Computed values

* ferroelectric sodium nitrite, at 5 GPa: HSE06@PBE calculated band-gap energy 4.21 eV; vs measured: NaNO2 (Imm2) at ambient pressure: optical gap 3.14 eV (single crystal, 298 K, approximate, optical absorption edge)
* Ta2HfVN4 (P4mm): vdW-DF3-opt2 (remark: doubtful: it includes the strain energy of another functional's geometry) ΔHf -1.32 eV atom⁻¹